{"formula": "Ru2TiGa", "sg": "P4/mmm", "xc": "DFT (r2SCAN)", "states at the Fermi level [per eV per atom]": 0.60}
{"formula": "C20H22N4O6", "sg": "P-1, No. 2", "xc": "r²SCAN+rVV10", "electrons per atom (filled shells, N 2p)": 2.7, "band centre from the valence band top (filled shells, N 2p) [eV]": -5.78}
{"formula": "BaSmCuO2(BO3)", "sg": "P4bm", "xc": "r²SCAN+U", "electrons per atom (filled shells, B 2p)": 1.0, "band centre from the valence band top (filled shells, B 2p) [eV]": -4.81, "electrons per atom (filled shells, O 2p)": 5.1, "band centre from the valence band top (filled shells, O 2p) [eV]": -2.85}
{"formula": "LaFeSn", "sg": "P4/nmm", "xc": "DFT (r2SCAN)", "nearest neighbours (Fe–Sn) [Å]": 2.75, "nearest neighbours (La–Fe) [Å]": 3.16}